DFT results

Within DFT-PBEsol, tetragonal CaPd2Si2 (space group #139) is found to have a bulk modulus of 116 GPa.